DFT results

We ran MS-B86bl on AlGa2CuSr in I-4m2 (remark: doubtful: it includes the strain energy of another functional's geometry) and found that its formation energy is -0.35 eV/atom.

We ran PBEsol+DMFT on CoPt2Cu in R3m and found that its largest lasting moment of a d shell in the paramagnet is 1.767 μB and its largest instantaneous moment of a d shell is 1.950 μB.

When substitutional As on the Ge site in AlTa4Ge in I422 (1 in 4) is calculated with r2SCAN+SOC (remark: doubtful: it includes the strain energy of another functional's geometry), the substitution energy is -0.12 eV.

We ran PBEsol on a neutral Si-on-Pt antisite in EuPt2Si2 in Fmmm (30-atom cell, from the pure elements) and found that its formation energy is 1.55 eV.

When a (110) slab of AuPd5Mg4 in P4/mmm (6.8 Å film) is calculated with HSE06, the density of states within about 0.2 eV of the Fermi level is 0.263 states/eV per atom.

When NiAg2Sr2O2Se2 in I4/mmm is calculated with r²SCAN, the density of states within about 0.4 eV of the Fermi level is 0.143 states/eV per atom, the spin polarisation near the Fermi level is -66.63 % and the largest spin moment on one atom is 1.487 μB.

When ordered Si0.5Ge0.5O2 in Cmmm is calculated with PBEsol, the lattice constant a is 6.062 Å, the lattice constant b is 6.129 Å, the lattice constant c is 2.785 Å, the density is 5.286 g/cm³, the mean distance to the nearest neighbour is 1.809 Å and the shortest distance between two atoms is 1.799 Å.

We ran rev-vdW-DF2 on a (11-20) slab of SnBa3N in P63/mmc (15.1 Å film) (remark: doubtful: it includes the strain energy of another functional's geometry) and found that its surface energy is 0.54 J/m2.

When a (100) thin film of Al2GaTi3 (about 8 Å thick ({112} on the underlying tetragonal axes)) is calculated with r²SCAN, the theoretical band gap is 0.00 eV.

When substitutional Co on the Li site (site 1 of 3) in TaLi7O6 in R3 (1 in 14) is calculated with r²SCAN, the lattice constant a is 5.523 Å, the lattice constant c is 14.65 Å, the mean distance from the doped site to its 3 nearest neighbours is 2.194 Å and the change in volume per atom is 0.784 %.

When a (010) slab of Sc6GeSe2S3 in C2/m (16.8 Å film) is calculated with HSEsol, the density of states within about 0.2 eV of the Fermi level is 0.383 states/eV per atom.

We ran BLYP on substitutional Ta on the Sn site in SnTi3 in Pm-3m (1 in 8) and found that its density of states within about 0.4 eV of the Fermi level is 1.419 states/eV per atom.

When a (100) slab of AlPd2ScSr in I-4m2 (8.5 Å film) is calculated with HSE12s+SOC (remark: doubtful), the density of states within about 0.2 eV of the Fermi level is 0.635 states/eV per atom.

We ran HISS on a (10-10) slab of Sn3Mg6Ba2 in P-62m (22.7 Å film) and found that its theoretical band gap is 0.00 eV.

We ran PBEsol on the (110) surface of Y4RuPt3 in P4/mmm (9.7 Å film) and found that its surface energy is 1.32 J/m2.

When a (110) slab of MoW2ZrN2 in P4mm (8.5 Å film) is calculated with PBEsol+DMFT, the largest lasting moment of a d shell in the paramagnet is 0.262 μB, the largest instantaneous moment of a d shell is 1.828 μB and the mass enhancement of the quasiparticles is 1.079.

When GaTa4GeC2 in P-6m2 is calculated with r2SCAN+SOC, the density of states within about 0.2 eV of the Fermi level is 0.354 states/eV per atom.

When a (110) slab of Ni8V in I4/mmm (10.4 Å film) is calculated with MACE-MPA-0 (machine-learned potential), the surface energy is 2.60 J/m2.

We ran SOGGA on Ra4Mg4SbP3H4 in P3m1 and found that its formation energy is -0.68 eV/atom.

When a (101) slab of Mo4BSi in P4/mcc (7.4 Å film) is calculated with r2SCAN+SOC, the work function is 4.26 eV.

We ran PBEsol+D3(BJ) on Bi substituting for Sr (6-fold site) in Sr3SiO5 in P4/ncc (1 in 12) (remark: doubtful: it includes the strain energy of another functional's geometry) and found that its substitution energy is 5.56 eV.

We ran PBEsol on MgBa2SO6 in Fm-3m and found that its theoretical smallest direct gap is 1.497 eV.

When a (0001) slab of Zn3Au3Ca in P63/m (6.3 Å film) is calculated with r²SCAN, the surface energy is 0.90 J/m2.

We ran PBEsol on Mo substituting for Mn in MnFeAs in F-43m (1 in 8) and found that its substitution energy is -0.53 eV.